orthorhombic sodium lanthanum titanate (space group Pmn21)
functional: DFT-r2SCAN
self-trapped hole (STH) binding energy: 0.455 eV
self-trapped hole (STH) level above Ev: 1.29 eV